SCAN+rVV10 predicts that orthorhombic Zr₂TiPt₄Si₄ (space group Immm) has a D(E) averaged from about 0.4 eV below to about 0.4 eV above EF of 0.307 states/eV per atom and an enthalpy of mixing ΔH_mix from the Immm end members Zr₃Pt₄Si₄ and Ti₃Pt₄Si₄ of 43.28 meV atom⁻¹.

GGA-PBEsol predicts that monoclinic Au₄In₃Sn₃Sb₂ (space group Cm) has a D(E) averaged from about 0.4 eV below to about 0.4 eV above EF of 0.411 states/eV per atom.

r2SCAN meta-GGA predicts that the Ge_As defect (3-fold site) in hexagonal MoNiAs (space group P6̄2m) (1 out of 9) has a D(E) averaged from about 0.4 eV below to about 0.4 eV above EF of 0.665 states/eV per atom.

r2SCAN meta-GGA gives D019 MoCo₃ a D(E) averaged from about 0.4 eV below to about 0.4 eV above EF of 0.712 states/eV per atom, a spin polarisation in the vicinity of the Fermi level of 1.70 % and a largest atomic spin magnetic moment of 0.817 μ_B.